First-principles data

[r2SCAN+rVV10] bare Cu(111), reaction RuCpEt(CO)2 → Ru(C5H5)Et(CO)* + CO* (RuCpEt(CO)2 = dicarbonyl(cyclopentadienyl)(ethyl)ruthenium), 0.88 nm² cell: Bader charge of the reacting Cu atom at the transition state = 0.13 e, Bader charge of the reacting Ru atom at the transition state = 0.67 e, Bader charge of the reacting C atom at the transition state = 0.77 e